Calculated properties

Ni₂MoTe₆ (C2/m, #12)
functional: DFT-HSE06
remark: not the ground state; doubtful: the cells may differ in a second way, such as a distortion that only some of them made, so their differences needn't come from the stated change
D(E) averaged from about 0.2 eV below to about 0.2 eV above E_F: 0.291 states/eV per atom
largest atomic spin magnetic moment: 2.281 μB

VGe2 (I4/mmm)
functional: DFT-r2SCAN
D(E) averaged from about 0.2 eV below to about 0.2 eV above E_F: 0.409 states/eV per atom
average v_F: 5.158 10⁵ m/s
G_VRH: 114.5 GPa
Hill-averaged Young's modulus: 271.7 GPa
elastic stiffness c11: 231.3 GPa
elastic stiffness c12: 122.2 GPa

CeBiTe (P4/nmm)
functional: DFT-PBEsol
remark: doubtful
D(E) averaged from about 0.2 eV below to about 0.2 eV above E_F: 3.327 states/eV per atom

CaCd (Pnma, #62)
functional: DFT-PBEsol
D(E) averaged from about 0.2 eV below to about 0.2 eV above E_F: 0.825 states/eV per atom
G_VRH: 13.01 GPa
Hill-averaged Young's modulus: 34.39 GPa
Voigt-Reuss-Hill Poisson ratio ν_VRH: 0.321
polycrystalline longitudinal sound velocity: 3.342 km s⁻¹
aggregate shear-wave velocity V_S: 1.714 km s⁻¹